DFT results

Compound & System & Method & Remark & Result \\
\hline
P-vacancy defect near the interface of a pseudomorphically strained In$_{0.5}$Ga$_{0.5}$As epilayer on InP(001) & 2.3 Å into the InP from interface 1, at a site bonded to 4 In & HSE & one site in one model; this method missed its lab check & isotropic 115In hyperfine splitting constant of the atom bearing the most spin density, in the +2 charge state 536.2 MHz \\
V_P near the interface of a HfO$_2$ layer on the In-terminated InP(001) surface & 4.9 Å into the InP from interface 2, the lower cation-terminated (001) face of InP against HfO2, at a site bonded to 4 In & HSE & one site in one model; this method missed its lab check & isotropic 115In hyperfine splitting constant of the atom bearing the most spin density, in the -2 charge state 3568.0 MHz \\